Formula	Space group	Case	Theory	Remark	Calculated band gap [eV]	lab value
Ba2SrUO6	Fm-3m	-	HSE06 hybrid DFT	-	4.29	-
Ge2Se8SiSn	P-4, no. 81	-	MS-PBEl	doubtful: it relaxed to a cell whose proportions differ from the given one's by over 8%	2.15	-
O2Y2Zr	I4/mmm, no. 139	in the unit cell of La2ZrO2	PBEsol+U+SOC	-	0.00	-
AuCo3Hf4	Pm, no. 6	-	DFT (PBEsol)	-	0.00	-
Mn2Zn3Zr	P4/mmm, no. 123	-	rVV10+SOC	-	0.00	-
MoS3TeW	-	freestanding sheet, biaxially strained in plane by +1.6%	HSE06@PBE	-	1.56	-
IrMo2O6	P-3m1, no. 164	at p = 10 GPa	PBEsol+DMFT	not the ground state	0.00	-
MgCdRh8Zn4Si2	I4/mmm	+1.5% shear strain between [001] and [100]	HSE06 hybrid DFT	-	0.00	-
CrMnRh4Al2	P4/mmm	-	HSE06 hybrid DFT	-	0.00	-
AgAl4Cu2Ir	P3m1, no. 156	[0001] axis strained uniaxially by +1.6%	HSEsol	-	0.00	-
AsCs2PSr2	P4mm, no. 99	(001) biaxial strain, ε_∥ = -2.25%, ε_⊥ = 0	PBEsol+D3(BJ)	-	1.17	-
Ag12In3Sn	P4/mmm, no. 123	-	r2SCAN meta-GGA	-	0.00	-
Si2Ge3	R3m	at 3 GPa	r2SCAN meta-GGA	-	0.67	Si0.4Ge0.6 (alloy, amorphous): optical gap = 1.53 eV (film, hydrogenated (about 10 at.% H), E04 gap (absorption 10^4 cm-1), photothermal deflection spectroscopy)
Br3KYb	Pm-3m, no. 221	(111) biaxial strain, ε = +0.75%	ωB97X	4f levels left out	9.32	-
CuInMn2S4	I-42m, no. 121	in the unit cell of CuMn2InSe4	PBEsol+DMFT	-	1.19	-
CsSScSe	R3m, no. 160	-	DFT-LDA	-	1.09	-
NiPt3Te4	Fmmm, no. 69	-	N12-SX	-	0.00	-
Ru6CoSi7	P4/mmm	-	HSE06 hybrid DFT	-	0.00	-
Co2GaMg2	Immm, no. 71	in the unit cell of Mg2Pd2Ga	r2SCAN meta-GGA	-	0.00	-
Fe7Ni	Pmmm, no. 47	(001) biaxial strain, ε_∥ = -2.25%, ε_⊥ = 0	HSE06 hybrid DFT	-	0.00	-
chalcopyrite AlLiTe2	-	in the unit cell of LiGaTe2	GW (G0W0 from PBE)	-	3.22	-
IrInF6	R-3m	-	HISS	-	5.16	-
PbSn5Te6	C2/m	-	optB88-vdW	-	0.17	-
TaRhCoZn	F-43m	+2.4% biaxial strain in the (110) plane	PBEsol+DMFT	-	0.00	-